Relaxed structures from a DFT study of these cases:
- MoO2Cl2 adsorbed on a full inhibitor layer of trimethoxy(phenyl)silane (bound by SiPh(OMe)3 + H* → SiC8H11O2* + CH4O; 1.8 per nm²) on amorphous Al2O3 with 7.2 OH per nm²
- the reaction O-[C8H11O2Si]* + MoO2Cl2 → O-MoOCl2(O[C8H11O2Si])* at a full inhibitor layer of trimethoxy(phenyl)silane (bound by SiPh(OMe)3 + H* → SiC8H11O2* + CH4O; 1.8 per nm²) on amorphous Al2O3 with 7.2 OH per nm²
- the reaction O-H* + MoO2Cl2 → O-MoO2Cl* + HCl at a full inhibitor layer of trimethoxy(phenyl)silane (bound by SiPh(OMe)3 + H* → SiC8H11O2* + CH4O; 1.8 per nm²) on amorphous Al2O3 with 7.2 OH per nm²
- MoO2Cl2 adsorbed on a full inhibitor layer of trimethoxy(phenyl)silane (bound by SiPh(OMe)3 + H* → SiC8H11O2* + CH4O; 1.8 per nm²), less one molecule per cell, on amorphous Al2O3 with 7.2 OH per nm²
- the reaction O-H* + MoO2Cl2 → O-MoO2Cl* + HCl at a full inhibitor layer of trimethoxy(phenyl)silane (bound by SiPh(OMe)3 + H* → SiC8H11O2* + CH4O; 1.8 per nm²), less one molecule per cell, on amorphous Al2O3 with 7.2 OH per nm²
- the reaction O-[C8H11O2Si]* + MoO2Cl2 → O-MoO2Cl* + [C8H11O2Si]Cl at a full inhibitor layer of trimethoxy(phenyl)silane (bound by SiPh(OMe)3 + H* → SiC8H11O2* + CH4O; 1.8 per nm²), less one molecule per cell, on amorphous Al2O3 with 7.2 OH per nm²

They can include metastable forms and reference structures, such as a clean host or a free molecule. Learned potentials proposed many of the starting structures, and made any amorphous part.

A slab (Al36C8H24O63Si), relaxed in r2SCAN+rVV10 with the first 52 atoms held:
132
Lattice="10.3634 0 0 -0.0736 10.699 0 0 0 27.5" pbc="T T F"
H 0.559 4.656 6
H 9.607 0.713 6.199
H 5.632 10.403 6.731
O 0.467 5.129 6.829
O 9.748 10.666 6.761
H 9.216 6.821 7.071
O 5.081 10.394 7.52
H 5.85 3.325 7.611
H 1.074 0.032 7.696
O 8.667 6.339 7.703
O 9.895 2.857 7.856
O 7.309 9.059 7.923
O 7.394 1.112 8.008
O 5.21 2.731 8.013
O 2.407 3.369 8.13
Al 9.449 4.684 8.081
Al 1.776 5.05 8.104
O 2.843 6.349 8.106
Al 8.641 10.293 8.097
O 1.708 0.529 8.281
Al 1.059 2.227 8.485
Al 5.694 1.061 8.626
O 7.882 4.029 8.639
O 9.609 8.793 8.656
Al 8.473 2.212 8.85
Al 5.698 9.097 8.78
Al 8.071 7.672 8.858
O 3.776 9.044 9.201
Al 3.864 3.176 9.336
O 0.419 4.942 9.326
O 9.387 0.712 9.424
Al 3.141 7.388 9.432
O 4.031 1.361 9.509
O 6.329 7.542 9.528
Al 2.936 10.63 9.5
O 5.972 10.427 9.972
Al 6.879 4.149 10.114
O 0.801 2.328 10.245
O 5.134 4.168 10.174
Al 10.305 8.272 10.16
O 1.593 7.613 10.329
O 9.011 7.104 10.36
O 7.605 2.534 10.503
O 2.728 4.054 10.619
Al 0.226 0.58 10.739
O 4.096 6.629 10.674
Al 0.954 4.024 10.781
O 1.936 10.629 10.955
O 7.274 5.504 11.122
Al 5.875 6.843 11.183
O 9.971 9.604 11.252
Al 4.009 4.947 11.604
Al 5.884 10.117 11.639
Al 8.893 5.935 11.698
O 10.052 4.546 11.949
Al 8.012 1.815 12.089
Al 1.991 7.267 12.083
O 9.74 1.323 12.217
O 6.368 8.448 12.192
O 4.388 10.532 12.498
O 6.883 0.55 12.58
O 2.478 5.649 12.571
O 5.235 5.97 12.621
O 0.268 7.414 12.654
Al 2.554 10.395 12.689
O 4.511 3.567 12.772
Al 10.1 9.117 12.894
O 2.727 8.536 13.07
O 7.629 3.116 13.185
O 2.313 1.421 13.342
O 8.607 5.923 13.506
O 0.879 10.224 13.529
Al 0.402 1.203 13.717
Al 3.494 2.59 13.844
Al 6.009 3.336 13.785
Al 9.671 4.363 13.805
Al 7.064 8.506 13.873
O 8.812 8.604 13.937
Al 5.366 0.236 14.03
O 0.301 2.92 14.319
Al 2.264 5.363 14.317
Al 5.122 6.147 14.326
Al 9.948 7.036 14.45
O 5.074 1.907 14.497
O 0.543 5.512 14.533
H 1.232 3.254 14.651
O 2.627 3.748 14.805
O 6.485 7.147 14.804
O 6.63 9.99 14.793
O 6.038 4.718 14.92
O 3.487 6.585 14.875
Al 2.826 8.334 14.945
O 3.91 9.955 14.908
O 9.436 0.915 14.961
Al 7.635 5.632 15.09
O 0.958 8.052 15.165
O 8.649 4.141 15.34
Al 8.055 10.645 15.666
Al 9.144 2.514 15.858
O 8.846 6.742 15.936
H 3.917 10.162 15.856
H 0.789 8.324 16.078
O 7.6 1.559 16.333
H 8.557 7.596 16.327
O 2.914 8.508 16.717
O 8.529 9.403 16.777
H 6.87 1.77 16.925
H 2.059 1.447 17.238
H 9.396 9.495 17.19
O 10.154 2.54 17.257
H 3.385 3.506 17.296
H 0.108 3.387 17.571
C 3.063 1.416 17.656
C 3.799 2.595 17.71
Si 2.565 9.299 18.043
O 0.944 9.647 18
C 3.583 0.212 18.158
C 5.066 2.597 18.286
H 5.629 3.522 18.348
H 10.33 0.637 18.573
C 4.872 0.232 18.709
C 5.603 1.414 18.789
C 0.339 10.45 19.028
H 5.232 10.012 19.094
H 6.587 1.412 19.246
O 2.957 8.368 19.325
H 9.94 9.858 19.539
H 1.152 0.083 19.763
C 2.836 8.724 20.688
H 3.183 9.747 20.875
H 1.799 8.638 21.026
H 3.448 8.038 21.275

A slab (Al36C8H24O63Si), relaxed in r2SCAN+rVV10 with the first 52 atoms held:
132
Lattice="10.3634 0 0 -0.0736 10.699 0 0 0 27.5" pbc="T T F"
H 0.559 4.656 6
H 9.607 0.713 6.199
H 5.632 10.403 6.731
O 0.467 5.129 6.829
O 9.748 10.666 6.761
H 9.216 6.821 7.071
O 5.081 10.394 7.52
H 5.85 3.325 7.611
H 1.074 0.032 7.696
O 8.667 6.339 7.703
O 9.895 2.857 7.856
O 7.309 9.059 7.923
O 7.394 1.112 8.008
O 5.21 2.731 8.013
O 2.407 3.369 8.13
Al 9.449 4.684 8.081
Al 1.776 5.05 8.104
O 2.843 6.349 8.106
Al 8.641 10.293 8.097
O 1.708 0.529 8.281
Al 1.059 2.227 8.485
Al 5.694 1.061 8.626
O 7.882 4.029 8.639
O 9.609 8.793 8.656
Al 8.473 2.212 8.85
Al 5.698 9.097 8.78
Al 8.071 7.672 8.858
O 3.776 9.044 9.201
Al 3.864 3.176 9.336
O 0.419 4.942 9.326
O 9.387 0.712 9.424
Al 3.141 7.388 9.432
O 4.031 1.361 9.509
O 6.329 7.542 9.528
Al 2.936 10.63 9.5
O 5.972 10.427 9.972
Al 6.879 4.149 10.114
O 0.801 2.328 10.245
O 5.134 4.168 10.174
Al 10.305 8.272 10.16
O 1.593 7.613 10.329
O 9.011 7.104 10.36
O 7.605 2.534 10.503
O 2.728 4.054 10.619
Al 0.226 0.58 10.739
O 4.096 6.629 10.674
Al 0.954 4.024 10.781
O 1.936 10.629 10.955
O 7.274 5.504 11.122
Al 5.875 6.843 11.183
O 9.971 9.604 11.252
Al 4.009 4.947 11.604
Al 5.884 10.117 11.639
Al 8.893 5.936 11.698
O 10.051 4.546 11.948
Al 8.013 1.816 12.088
Al 1.991 7.267 12.083
O 9.74 1.322 12.217
O 6.368 8.449 12.193
O 4.388 10.532 12.497
O 6.881 0.552 12.58
O 2.478 5.65 12.57
O 5.235 5.97 12.622
O 0.268 7.413 12.653
Al 2.554 10.396 12.689
O 4.513 3.566 12.77
Al 10.101 9.116 12.893
O 2.728 8.536 13.07
O 7.632 3.12 13.185
O 2.313 1.422 13.34
O 8.605 5.922 13.506
O 0.879 10.224 13.529
Al 0.401 1.202 13.717
Al 3.495 2.589 13.84
Al 6.01 3.337 13.784
Al 9.664 4.361 13.802
Al 7.064 8.506 13.874
O 8.813 8.602 13.935
Al 5.37 0.237 14.028
O 0.297 2.919 14.317
Al 2.261 5.365 14.315
Al 5.121 6.148 14.327
Al 9.947 7.034 14.449
O 5.076 1.908 14.495
O 0.54 5.51 14.53
H 1.227 3.255 14.647
O 2.626 3.749 14.797
O 6.484 7.147 14.805
O 6.633 9.992 14.793
O 6.037 4.718 14.922
O 3.485 6.586 14.875
Al 2.826 8.335 14.946
O 3.914 9.955 14.907
O 9.434 0.915 14.96
Al 7.634 5.632 15.093
O 0.959 8.049 15.164
O 8.647 4.14 15.342
Al 8.058 10.644 15.669
Al 9.148 2.513 15.859
O 8.846 6.742 15.936
H 3.92 10.165 15.854
H 0.789 8.32 16.077
O 7.607 1.556 16.342
H 8.56 7.596 16.329
O 2.912 8.512 16.719
O 8.536 9.398 16.773
H 6.873 1.772 16.928
H 2.043 1.428 17.167
O 10.172 2.536 17.247
H 3.342 3.503 17.18
H 9.398 9.493 17.196
H 0.144 3.38 17.549
C 3.042 1.422 17.596
C 3.762 2.611 17.627
Si 2.568 9.315 18.04
O 0.945 9.659 17.999
C 3.572 0.237 18.133
C 5.021 2.646 18.217
H 5.57 3.581 18.256
H 10.288 0.621 18.569
C 4.853 0.29 18.703
C 5.566 1.484 18.762
C 0.35 10.465 19.03
H 5.219 10.087 19.119
H 6.542 1.509 19.234
O 2.968 8.399 19.33
H 9.998 9.86 19.591
H 1.179 0.153 19.72
C 2.849 8.776 20.688
H 3.185 9.806 20.855
H 1.814 8.685 21.031
H 3.471 8.108 21.284

A slab (Al36C8Cl2H24MoO65Si), relaxed in r2SCAN+rVV10 with the first 52 atoms held:
137
Lattice="10.3634 0 0 -0.0736 10.699 0 0 0 27.5" pbc="T T F"
H 0.559 4.656 6
H 9.607 0.713 6.199
H 5.632 10.403 6.731
O 0.467 5.129 6.829
O 9.748 10.666 6.761
H 9.216 6.821 7.071
O 5.081 10.394 7.52
H 5.85 3.325 7.611
H 1.074 0.032 7.696
O 8.667 6.339 7.703
O 9.895 2.857 7.856
O 7.309 9.059 7.923
O 7.394 1.112 8.008
O 5.21 2.731 8.013
O 2.407 3.369 8.13
Al 9.449 4.684 8.081
Al 1.776 5.05 8.104
O 2.843 6.349 8.106
Al 8.641 10.293 8.097
O 1.708 0.529 8.281
Al 1.059 2.227 8.485
Al 5.694 1.061 8.626
O 7.882 4.029 8.639
O 9.609 8.793 8.656
Al 8.473 2.212 8.85
Al 5.698 9.097 8.78
Al 8.071 7.672 8.858
O 3.776 9.044 9.201
Al 3.864 3.176 9.336
O 0.419 4.942 9.326
O 9.387 0.712 9.424
Al 3.141 7.388 9.432
O 4.031 1.361 9.509
O 6.329 7.542 9.528
Al 2.936 10.63 9.5
O 5.972 10.427 9.972
Al 6.879 4.149 10.114
O 0.801 2.328 10.245
O 5.134 4.168 10.174
Al 10.305 8.272 10.16
O 1.593 7.613 10.329
O 9.011 7.104 10.36
O 7.605 2.534 10.503
O 2.728 4.054 10.619
Al 0.226 0.58 10.739
O 4.096 6.629 10.674
Al 0.954 4.024 10.781
O 1.936 10.629 10.955
O 7.274 5.504 11.122
Al 5.875 6.843 11.183
O 9.971 9.604 11.252
Al 4.009 4.947 11.604
Al 5.882 10.116 11.643
Al 8.889 5.935 11.697
O 10.055 4.553 11.945
Al 8.009 1.814 12.089
Al 1.996 7.251 12.088
O 9.74 1.32 12.22
O 6.378 8.453 12.2
O 4.39 10.524 12.528
O 6.885 0.542 12.582
O 2.485 5.64 12.597
O 5.251 5.958 12.603
O 0.28 7.43 12.661
Al 2.548 10.401 12.681
O 4.515 3.562 12.77
Al 10.108 9.125 12.891
O 2.738 8.544 13.054
O 7.609 3.111 13.172
O 2.317 1.42 13.328
O 8.621 5.949 13.498
O 0.879 10.231 13.542
Al 0.403 1.218 13.721
Al 3.498 2.584 13.835
Al 6.007 3.337 13.788
Al 9.703 4.39 13.801
Al 7.088 8.528 13.88
Al 5.376 0.238 14.047
O 8.838 8.631 13.968
O 0.32 2.938 14.311
Al 5.156 6.153 14.297
Al 2.283 5.358 14.38
O 5.071 1.904 14.506
O 0.558 5.543 14.523
Al 9.969 7.058 14.469
H 1.265 3.259 14.647
O 2.634 3.726 14.806
O 3.531 6.599 14.812
O 6.503 7.161 14.793
O 6.648 10.012 14.808
O 6.051 4.73 14.91
Al 2.878 8.321 14.903
O 9.442 0.947 14.978
O 3.912 9.921 14.97
Al 7.65 5.644 15.077
O 1.005 8.085 15.201
O 8.651 4.153 15.297
Al 8.065 10.678 15.697
Al 9.169 2.558 15.876
O 8.86 6.743 15.933
H 0.704 8.72 15.867
H 3.939 10.096 15.922
O 7.653 1.581 16.406
H 8.587 7.579 16.366
O 3.109 8.3 16.749
O 8.503 9.401 16.783
O 2.125 5.712 17.045
Cl 1.32 0.057 17.146
H 6.992 1.82 17.067
H 4.337 4.464 17.22
O 10.149 2.803 17.275
H 2.591 2.77 17.407
H 0.132 3.697 17.354
H 9.084 9.56 17.531
C 4.546 3.552 17.763
C 3.555 2.586 17.872
Mo 2.455 7.121 17.95
H 6.553 4.113 18.298
C 5.785 3.349 18.361
C 3.793 1.391 18.568
Si 2.407 0.218 18.901
Cl 0.399 7.576 18.899
C 6.044 2.161 19.044
C 5.057 1.185 19.139
O 3.633 6.669 19.083
O 2.854 9.427 19.337
H 0.254 2.289 19.418
H 7.013 2.002 19.506
H 5.272 0.261 19.665
O 1.436 0.715 20.091
C 0.906 2.036 20.255
H 1.716 2.768 20.318
C 3.07 9.133 20.735
H 3.841 8.37 20.786
H 0.347 2.043 21.19
H 2.144 8.758 21.17
H 3.382 10.028 21.275

A slab (Al36ClH13MoO63), relaxed in r2SCAN+rVV10 with the first 52 atoms held:
114
Lattice="10.3634 0 0 -0.0736 10.699 0 0 0 27.5" pbc="T T F"
H 0.559 4.656 6
H 9.607 0.713 6.199
H 5.632 10.403 6.731
O 0.467 5.129 6.829
O 9.748 10.666 6.761
H 9.216 6.821 7.071
O 5.081 10.394 7.52
H 5.85 3.325 7.611
H 1.074 0.032 7.696
O 8.667 6.339 7.703
O 9.895 2.857 7.856
O 7.309 9.059 7.923
O 7.394 1.112 8.008
O 5.21 2.731 8.013
O 2.407 3.369 8.13
Al 9.449 4.684 8.081
Al 1.776 5.05 8.104
O 2.843 6.349 8.106
Al 8.641 10.293 8.097
O 1.708 0.529 8.281
Al 1.059 2.227 8.485
Al 5.694 1.061 8.626
O 7.882 4.029 8.639
O 9.609 8.793 8.656
Al 8.473 2.212 8.85
Al 5.698 9.097 8.78
Al 8.071 7.672 8.858
O 3.776 9.044 9.201
Al 3.864 3.176 9.336
O 0.419 4.942 9.326
O 9.387 0.712 9.424
Al 3.141 7.388 9.432
O 4.031 1.361 9.509
O 6.329 7.542 9.528
Al 2.936 10.63 9.5
O 5.972 10.427 9.972
Al 6.879 4.149 10.114
O 0.801 2.328 10.245
O 5.134 4.168 10.174
Al 10.305 8.272 10.16
O 1.593 7.613 10.329
O 9.011 7.104 10.36
O 7.605 2.534 10.503
O 2.728 4.054 10.619
Al 0.226 0.58 10.739
O 4.096 6.629 10.674
Al 0.954 4.024 10.781
O 1.936 10.629 10.955
O 7.274 5.504 11.122
Al 5.875 6.843 11.183
O 9.971 9.604 11.252
Al 4.009 4.947 11.604
Al 5.89 10.117 11.64
Al 8.887 5.929 11.703
O 10.059 4.553 11.949
Al 8.02 1.816 12.088
Al 1.995 7.26 12.082
O 9.747 1.321 12.21
O 6.386 8.454 12.19
O 4.394 10.525 12.513
O 6.883 0.555 12.578
O 2.482 5.648 12.581
O 5.233 5.977 12.622
O 0.287 7.441 12.679
Al 2.553 10.411 12.675
O 4.532 3.559 12.754
Al 10.102 9.137 12.898
O 2.741 8.547 13.046
O 7.645 3.119 13.176
O 2.322 1.427 13.315
O 8.625 5.936 13.513
O 0.889 10.233 13.536
Al 0.402 1.214 13.713
Al 3.508 2.59 13.819
Al 6.027 3.335 13.775
Al 9.686 4.372 13.814
Al 7.083 8.514 13.873
Al 5.377 0.244 14.029
O 8.832 8.636 13.971
O 0.321 2.925 14.323
Al 2.274 5.354 14.341
Al 5.161 6.138 14.336
O 5.079 1.908 14.495
O 0.556 5.527 14.531
Al 9.971 7.05 14.46
H 1.271 3.255 14.644
O 2.635 3.731 14.78
O 3.51 6.596 14.843
O 6.516 7.152 14.789
O 6.631 10.001 14.793
O 9.406 0.933 14.923
O 6.074 4.71 14.895
Al 2.856 8.345 14.879
O 3.884 9.957 14.942
Al 7.654 5.633 15.119
O 1.022 8.07 15.2
O 8.673 4.141 15.344
Al 8.061 10.665 15.671
Al 9.199 2.524 15.877
O 8.878 6.755 15.94
H 3.915 10.118 15.895
H 0.841 8.28 16.124
O 7.642 1.569 16.394
H 8.583 7.589 16.361
O 3.108 8.358 16.729
O 8.503 9.417 16.792
H 7.052 1.793 17.114
O 10.198 2.478 17.263
O 2.378 5.641 17.334
O 5.077 6.281 17.281
H 0.39 3.219 17.506
H 8.867 9.657 17.645
Mo 3.519 6.857 17.666
Cl 3.446 7.342 19.877
